Calculated properties

Ga5AlN6 [P3m1] (-0.5% uniaxial strain along [11-20]) was studied in GFN1-xTB (tight binding), where its mean atomic volume equals 13 Å³/atom.